DFT-r2SCAN run on Y2RuIrGa in #44 finished: number of electrons in occupied 4d states per Y atom = 1.9, occupied Y 4d band center relative to the Fermi level = -2.48 eV, number of electrons in occupied 4d states per Ru atom = 7.5, occupied Ru 4d band center relative to the Fermi level = -1.97 eV, number of electrons in occupied 5d states per Ir atom = 8.1, occupied Ir 5d band center relative to the Fermi level = -2.69 eV
DFT-r2SCAN run on LiRhCu6 in #187 finished: volume per atom = 11.9 A^3/atom
DFT-r2SCAN run on V2FePt in #123 finished: max. atomic-sphere spin moment ms = 1.62 Bohr magnetons
DFT-r2SCAN run on Rb4TlAc3O8 in #166 finished: volume per atom = 20.3 A^3/atom
DFT-r2SCAN run on Fe6CoAl in #123 finished: DOS at the Fermi level = 0.39 per eV per atom
DFT-r2SCAN run on RhAg4Zn5 in #123 finished: unscreened intraband plasma energy = 7.30 eV, smallest principal Drude plasma energy ħω_p = 6.82 eV, lowest plasmon energy = 10.67 eV, localized surface plasmon resonance quality factor −ε1/ε2 at 633 nm = 1.8, solar-weighted absorptance of an optically thick sample = 22 %, visible light transmittance of a 10 nm film = 39 %
DFT-r2SCAN run on Ca3Mg2Pt3In in #38 finished: DOS at the Fermi level = 0.39 per eV per atom
r2SCAN shifted to the HSE06 gap run on SrAgCuSe2 in #12 finished: long-wavelength refractive index = 2.75, clamped-ion dielectric permittivity ε(∞) = 7.54, real refractive index (589 nm) = 3.01, static electronic birefringence = 0.215, optical birefringence at 589 nm = 0.221, direct absorption onset at α = 1 μm⁻¹ = 1.36 eV
DFT-r2SCAN run on FeAu5 in P-62m finished: average net Bader charge per Fe atom = 0.89 e, average net Bader charge per Au atom = -0.18 e
r2SCAN+rVV10 run on Y5Si2Bi2 in #64 finished: unscreened intraband plasma energy = 1.85 eV, smallest principal Drude plasma energy ħω_p = 1.22 eV, lowest plasmon energy = 14.43 eV, solar-weighted absorptance of an optically thick sample = 56 %, visible light transmittance of a 10 nm film = 32 %, hyperbolic bandwidth = 0.00 eV
r2SCAN+rVV10 shifted to the HSE06 gap run on Na3PaI2Cl6 in #12 finished: long-wavelength refractive index = 1.83, clamped-ion dielectric permittivity ε(∞) = 3.36, real refractive index (589 nm) = 1.97, static electronic birefringence = 0.039, optical birefringence at 589 nm = 0.108, direct absorption onset at α = 1 μm⁻¹ = 2.20 eV
DFT-r2SCAN run on CuZnCr4Se8 in #216 finished: principal EFG component Vzz at the Cu site = 0.00 ×10²¹ V/m², principal EFG component Vzz at the Zn site = 0.00 ×10²¹ V/m², principal EFG component Vzz at the Cr site = -0.54 ×10²¹ V/m², asymmetry parameter η of the Cr EFG tensor = 0.00, unsigned quadrupole coupling constant (QCC) of Cr = 1.97 MHz, maximum chromium nuclear quadrupole resonance (NQR) frequency = 0.985 MHz